Computed values

Calculations on TiS in P-6m2 with derived from ABINIT (r2SCAN) and from the RPA on formation and cohesion (on PBE's orbitals) yield a RPA correction to the formation energy of 0.04 eV per atom.
With derived from our DFT code (r2SCAN) and from the RPA on formation and cohesion (on PBE's orbitals), we obtain for tetragonal ZrPtH in P4/nmm, tetragonal a RPA correction to the formation energy of 0.06 eV per atom.
Calculations on tetragonal CsNbN₂ in I4̄2d, tetragonal with derived from our DFT code (r2SCAN) and from the RPA on formation and cohesion (on PBE's orbitals) yield a RPA correction to the formation energy of 0.22 eV per atom.
With derived from our DFT code (r2SCAN) and from the RPA on formation and cohesion (on PBE's orbitals), we obtain for tetragonal CeNH in P4/nmm, tetragonal a RPA correction to the formation energy of 0.13 eV per atom.